Simulation summary

1. Sc6RhPd2 [Immm]: DFT (r2SCAN) closest Pd–Pd contact distance 2.56 Å, distance between the nearest scandium and palladium atoms 2.62 Å, distance between the nearest scandium and rhodium atoms 2.73 Å
2. Rb3Mg2SnCl9 [P-3m1, No. 164]: r2SCAN+rVV10 distance between the nearest magnesium and chlorine atoms 2.47 Å, distance between the nearest tin and chlorine atoms 2.75 Å, distance between the nearest rubidium and chlorine atoms 3.59 Å
3. FePdPt14 [Amm2, No. 38]: DFT (r2SCAN) distance between the nearest iron and platinum atoms 2.73 Å, closest Pt–Pt contact distance 2.74 Å, distance between the nearest palladium and platinum atoms 2.75 Å
4. Cs3BaCd2Cl9 [P-3m1, No. 164]: r2SCAN+rVV10 distance between the nearest cadmium and chlorine atoms 2.58 Å, distance between the nearest barium and chlorine atoms 2.95 Å, distance between the nearest cesium and chlorine atoms 3.67 Å
5. Y3Rh9Sn3B2 [P-62m, No. 189]: DFT (r2SCAN) distance between the nearest rhodium and boron atoms 2.26 Å, distance between the nearest rhodium and tin atoms 2.68 Å, distance between the nearest yttrium and rhodium atoms 2.87 Å
6. Zr6CoSn2 [P-62m]: DFT (r2SCAN) distance between the nearest zirconium and cobalt atoms 2.59 Å, distance between the nearest zirconium and tin atoms 3.01 Å
7. CsScH2As2O8 [P21/c]: DFT (r2SCAN) distance between the nearest hydrogen and oxygen atoms 0.98 Å, distance between the nearest arsenic and oxygen atoms 1.66 Å, distance between the nearest scandium and oxygen atoms 2.07 Å, distance between the nearest cesium and oxygen atoms 3.05 Å
8. CuRe2O8·4H2O [P-1, No. 2]: r2SCAN+rVV10 distance between the nearest oxygen and hydrogen atoms 0.98 Å, distance between the nearest rhenium and oxygen atoms 1.72 Å, distance between the nearest copper and oxygen atoms 1.95 Å